{"formula": "amorphous SiO₂ film surface with an areal OH density of 4.1/nm²", "case": "reaction O-[C8H11O2Si]* + Ru(EtCp)2 → O-Ru(EtCp)* + [C8H11O2Si]EtCp (Ru(EtCp)2 = bis(ethylcyclopentadienyl)ruthenium) at a full inhibitor layer of trimethoxy(phenyl)silane (bound by SiPh(OMe)3 + H* → SiC8H11O2* + CH4O; 2.1 per nm²), less one molecule per cell,, 1.45 nm² supercell, gas pressure 10 Pa", "xc": "transition-state theory on rev-vdW-DF2//r2SCAN+rVV10", "remark": "not checked against measurements; a higher saddle may lie on the way; from a constrained structure, not a true saddle; one patch of a glass that a learned potential made; the reference layer relaxed to a lower form; the slab has a lower form; with estimated vibrations", "log10 of the net rate per site in s⁻¹ at 150 °C, ignoring competing reactions": -46.0, "log10 of the net rate per site in s⁻¹ at 250 °C, ignoring competing reactions": -37.5, "log10 of the net rate per site in s⁻¹ at 350 °C, ignoring competing reactions": -31.7}